## SmB5C [P4mm], +1% biaxial strain in the (001) plane, other dimensions held
GGA-PBEsol results
net magnetic moment: 0.85 μB per atom

## tetragonal VPd6In [P4/mmm, No. 123]
HSE06 results
net magnetic moment: 0.24 μB per atom

## rhombohedral BaCoC2O6 [R-3m, No. 166], ferromagnetic order
r²SCAN results
net magnetic moment: 0.30 μB per atom

## monoclinic NiGa2S4 [C2/m, No. 12], (001) in-plane biaxial strain of -3%
r²SCAN+D3(BJ) results
net magnetic moment: 0.00 μB per atom

## hexagonal MnNi6Zn [P-6m2, No. 187], ε_[1-100] = -3.6%, uniaxial
OFR2 results
net magnetic moment: 0.78 μB per atom

## monoclinic Co3Au3Sn2 [Pm, No. 6], ε_[010] = +1%, uniaxial
GGA-PBEsol results
net magnetic moment: 0.00 μB per atom

## monoclinic Ni2AgCu5 [C2/m, No. 12], (010) in-plane biaxial strain of -1%
HSE06 results
net magnetic moment: 0.23 μB per atom

## tetragonal Ti2FeCo [P4/mmm, No. 123]
LDA results
net magnetic moment: 0.00 μB per atom